crystal & symmetry & case & theory & surface formation energy [J/m2] \\
\hline
Ga₄GeSb₂Te & I-42m & (101) surface & DFT (r2SCAN) & 0.6 \\